Simulation summary

In experiments on unstrained PbCl2 (orthorhombic, Pnma), the band gap is 4.88 eV (298 K). Within GW (G₀W₀@PBEsol), lead chloride (Fm-3m, cubic) (+3% uniaxial strain along [110], other dimensions held) is found to have a calculated bandgap energy of 4.5 eV.